First-principles data

a-InGaZnO$_4$ model prepared by cooling at 3 K/ps, O atom (bonded to 2 In and 1 Ga; 3.10 Å from the defect) at an O vacancy holding two H (charge 0; as two H on metals; the missing O was bonded to 3 Ga; nearest metals Ga at 1.6 Å, Ga at 2.1 Å, Ga at 2.8 Å, Ga at 2.9 Å and Zn at 3.3 Å); LAK on r2SCAN geometries (remark: such values missed their lab check; a learned potential made the glass; includes a lasting rearrangement of the glass); quadrupole coupling C_Q of ¹⁷O: -5.00 MHz
amorphous In-Ga-Zn-O (In:Ga:Zn = 2:1:1), O atom (bonded to 1 Ga and 2 Zn at 1.76 to 1.93 Å), defect-free, quenched sample 7; r2SCAN with semicore states (remark: such values missed their lab check; a learned potential made the glass); quadrupole coupling C_Q of ¹⁷O: 4.70 MHz
amorphous In-Zn-O with In:Zn = 1:3, O atom (bonded to 2 In and 2 Zn; 3.39 Å from the defect) at an O vacancy holding one H (charge -1; as H on metal; the missing O was bonded to 4 Zn; nearest metals Zn at 1.3 Å, Zn at 1.7 Å, Zn at 1.7 Å, Zn at 2.8 Å and In at 3.3 Å); HSE06 on r2SCAN geometries (remark: such values missed their lab check; a learned potential made the glass; it may ionize in a larger cell; metals trap two of the electrons, and in HSE06 such forms are almost never as stable as charge +1; includes a lasting rearrangement of the glass); quadrupole coupling C_Q of ¹⁷O: -1.48 MHz
amorphous In-Ga-Zn-O (In:Ga:Zn = 1:3:2), O atom (bonded to 1 In, 1 Ga and 1 Zn; 2.92 Å from the defect) at interstitial H (charge -1; as H on metal; nearest metals Zn at 1.7 Å, Zn at 1.7 Å, Zn at 2.4 Å, Zn at 3.1 Å and In at 3.1 Å); HSE06 on r2SCAN geometries (remark: such values missed their lab check; a learned potential made the glass; usually not the lowest form at this charge); quadrupole coupling C_Q of ¹⁷O: 4.33 MHz
amorphous Ga-Zn-O with Ga:Zn = 1:2, O atom (bonded to 1 Ga and 2 Zn; 3.54 Å from the defect) at an O vacancy (charge 0; the missing O was bonded to 2 Ga and 1 Zn; nearest metals Ga at 1.5 Å, Ga at 1.6 Å, Zn at 2.0 Å, Zn at 2.7 Å and Zn at 3.6 Å); r2SCAN (remark: such values missed their lab check; a learned potential made the glass); quadrupole coupling C_Q of ¹⁷O: 5.14 MHz; field-gradient asymmetry η: 0.11
amorphous In-Ga-Zn-O (In:Ga:Zn = 1:1:2), O atom (bonded to 1 In, 1 Ga and 1 Zn at 1.85 to 2.15 Å), defect-free, quenched sample 6; r2SCAN with semicore states (remark: such values missed their lab check; a learned potential made the glass); quadrupole coupling C_Q of ¹⁷O: 6.71 MHz
amorphous In-Ga-O with In:Ga = 3:1, O atom (bonded to 3 In and 1 Ga at 2.10 to 2.41 Å), defect-free, quenched sample 4; r2SCAN (remark: such values missed their lab check; a learned potential made the glass); quadrupole coupling C_Q of ¹⁷O: 3.83 MHz; field-gradient asymmetry η: 0.21
amorphous In-Ga-Zn-O (In:Ga:Zn = 1:1:4), O atom (bonded to 1 Ga and 2 Zn; 2.69 Å from the defect) at an O vacancy (charge 0; the missing O was bonded to 1 In and 3 Zn; nearest metals Zn at 1.5 Å, Zn at 1.7 Å, Zn at 1.8 Å, In at 2.3 Å and Zn at 3.3 Å); HSE06 on r2SCAN geometries (remark: such values missed their lab check; a learned potential made the glass); quadrupole coupling C_Q of ¹⁷O: 5.22 MHz
amorphous In-Ga-Zn-O (In:Ga:Zn = 1:2:1), O atom (bonded to 2 Ga and 1 Zn; 3.06 Å from the defect) at an O vacancy (charge 0; the missing O was bonded to 1 In, 1 Ga and 1 Zn; nearest metals Ga at 1.6 Å, Zn at 1.8 Å, In at 2.0 Å, Zn at 3.4 Å and Ga at 3.5 Å); LAK on r2SCAN geometries (remark: such values missed their lab check; a learned potential made the glass); quadrupole coupling C_Q of ¹⁷O: 4.88 MHz
amorphous In-Ga-Zn-O (In:Ga:Zn = 10:1:1), O atom (bonded to 4 In; 3.29 Å from the defect) at an O vacancy (charge 0; the missing O was bonded to 4 In; nearest metals In at 1.9 Å, In at 2.1 Å, In at 2.3 Å, In at 2.3 Å and In at 3.4 Å); HSE06 on r2SCAN geometries (remark: such values missed their lab check; a learned potential made the glass); quadrupole coupling C_Q of ¹⁷O: -1.63 MHz
amorphous In-Zn-O with In:Zn = 1:2, O atom (bonded to 3 In and 1 Zn; 3.94 Å from the defect) at interstitial H (charge -1; as a hydroxyl; nearest metals In at 2.6 Å, Zn at 2.7 Å, In at 2.8 Å, Zn at 2.8 Å and Zn at 2.9 Å); LAK on r2SCAN geometries (remark: such values missed their lab check; a learned potential made the glass; metals trap two of the electrons, and in HSE06 such forms are almost never as stable as charge +1; includes a lasting rearrangement of the glass); quadrupole coupling C_Q of ¹⁷O: -2.66 MHz
amorphous Ga-Zn-O with Ga:Zn = 2:1, O atom (bonded to 2 Ga and 1 Zn; 2.96 Å from the defect) at an O vacancy holding one H (charge -1; as H on metal; the missing O was bonded to 3 Ga; nearest metals Ga at 1.9 Å, Ga at 1.9 Å, Ga at 2.3 Å, Zn at 3.2 Å and Ga at 3.3 Å); HSE06 on r2SCAN geometries (remark: such values missed their lab check; a learned potential made the glass; metals trap two of the electrons, and in HSE06 such forms are almost never as stable as charge +1); quadrupole coupling C_Q of ¹⁷O: 6.15 MHz
In$_2$O$_3$ in the amorphous state, O atom (neighbours In at 2.05 Å (which has 4 O), In at 2.14 Å (4 O), In at 2.24 Å (6 O), In at 2.51 Å (6 O); 1.92 Å from the defect) at an O vacancy holding one H (charge -1; as H on metal; the missing O was bonded to 3 In; nearest metals In at 1.8 Å, In at 1.9 Å, In at 2.2 Å, In at 3.5 Å and In at 3.5 Å); HSE06 on r2SCAN geometries (remark: such values missed their lab check; a learned potential made the glass; it may ionize in a larger cell; metals trap two of the electrons, and in HSE06 such forms are almost never as stable as charge +1); quadrupole coupling C_Q of ¹⁷O: 4.01 MHz; field-gradient asymmetry η: 0.39
amorphous In-Ga-Zn-O (In:Ga:Zn = 4:1:1), O atom (bonded to 3 In and 1 Ga; 3.07 Å from the defect) at an O vacancy (charge +2; the missing O was bonded to 2 In, 1 Ga and 1 Zn; nearest metals Ga at 2.3 Å, In at 2.3 Å, In at 2.5 Å, Zn at 2.7 Å and In at 3.6 Å); r2SCAN (remark: such values missed their lab check; a learned potential made the glass; includes a lasting rearrangement of the glass); quadrupole coupling C_Q of ¹⁷O: 4.20 MHz; field-gradient asymmetry η: 0.64
Ga$_2$O$_3$ in the amorphous state, O atom (bonded to 3 Ga; 2.73 Å from the defect) at interstitial H (charge -1; as a hydroxyl; nearest metals Ga at 2.4 Å, Ga at 2.7 Å, Ga at 3.6 Å, Ga at 3.7 Å and Ga at 3.7 Å); LAK on r2SCAN geometries (remark: such values missed their lab check; a learned potential made the glass; metals trap two of the electrons, and in HSE06 such forms are almost never as stable as charge +1); quadrupole coupling C_Q of ¹⁷O: 5.42 MHz
amorphous In-Ga-O with In:Ga = 2:1, O atom (bonded to 2 In and 2 Ga at 1.86 to 2.39 Å), defect-free, quenched sample 1; r2SCAN with semicore states (remark: such values missed their lab check; a learned potential made the glass); quadrupole coupling C_Q of ¹⁷O: 3.40 MHz
amorphous In-Ga-O with In:Ga = 1:2, O atom (bonded to 1 In and 2 Ga; 2.89 Å from the defect) at an O vacancy (charge 0; the missing O was bonded to 4 Ga; nearest metals Ga at 1.8 Å, Ga at 2.1 Å, Ga at 2.3 Å, Ga at 2.3 Å and Ga at 3.2 Å); r2SCAN (remark: such values missed their lab check; a learned potential made the glass); quadrupole coupling C_Q of ¹⁷O: 6.09 MHz; field-gradient asymmetry η: 0.08
amorphous In-Ga-Zn-O (In:Ga:Zn = 5:1:6), O atom (bonded to 2 In and 1 Zn; to 2 In and 2 Zn without the defect; 2.16 Å from the defect) at an O vacancy (charge +2; the missing O was bonded to 1 In, 1 Ga and 1 Zn; nearest metals Zn at 2.4 Å, Ga at 2.7 Å, In at 2.8 Å, Zn at 3.2 Å and Zn at 3.3 Å); LAK on r2SCAN geometries (remark: such values missed their lab check; a learned potential made the glass); quadrupole coupling C_Q of ¹⁷O: 4.08 MHz
amorphous In-Ga-Zn oxide (In:Ga:Zn = 2:1:2), O atom (bonded to 1 In, 1 Ga and 1 Zn; 2.37 Å from the defect) at an O vacancy holding two H (charge 0; as two H on metals; the missing O was bonded to 1 In, 1 Ga and 2 Zn; nearest metals Zn at 2.0 Å, Zn at 2.0 Å, Ga at 2.5 Å, In at 2.8 Å and Zn at 3.1 Å); LAK on r2SCAN geometries (remark: such values missed their lab check; a learned potential made the glass; includes a lasting rearrangement of the glass); quadrupole coupling C_Q of ¹⁷O: 5.12 MHz
amorphous In-Ga-O with In:Ga = 1:1, O atom (bonded to 4 In; 3.66 Å from the defect) at an O vacancy holding two H (charge +2; as one H on metal and a hydroxyl; the missing O was bonded to 2 In and 1 Ga; nearest metals Ga at 1.9 Å, In at 2.3 Å, In at 2.3 Å, Ga at 3.6 Å and In at 3.7 Å); HSE06 on r2SCAN geometries (remark: such values missed their lab check; a learned potential made the glass); quadrupole coupling C_Q of ¹⁷O: -3.43 MHz